Calculated properties

* Ti5Ca3SbO12 (space group Cm, monoclinic), middle pair: r2SCAN meta-GGA DOS near EF (about ±0.4 eV) 0.364 states/eV per atom, pair interaction energy (negative = attractive) 0.347 eV
* IrRu3(100) surface (space group Imm2, orthorhombic), 5.4 Å film: r2SCAN meta-GGA work function Φ 4.63 eV
* Mg2C3 (space group Pnnm), Bi substituting for Mg, 1 in 16: r2SCAN meta-GGA lattice parameter along the a axis 5.328 Å, b 6.479 Å, lattice constant c 3.774 Å, mean dopant-site bond length (CN = 5) 2.615 Å, relative variation of the volume per atom 3.961 %
* N2S3Cl2 (space group P21), sheet, 3 layers: r²SCAN+D4 cleavage energy 0.27 J m-2
* KBaSb (space group P63/mmc): HSE06 hybrid DFT calculated band gap Eg 0.83 eV
* VB3(001) surface (space group C2/m, monoclinic), 11.0 Å film: DFT-LDA DOS near EF (about ±0.2 eV) 0.482 states/eV per atom
* Sn3GeSi2N8 (space group R3m, rhombohedral), P atom occupying a N lattice site (next to 2 Si and 2 Sn), 1 in 16: HSE06 hybrid DFT substitution energy E_sub 2.59 eV
* InTl4Br5 (space group I4/m, tetragonal): DFT (PBEsol) bulk modulus B0 21 GPa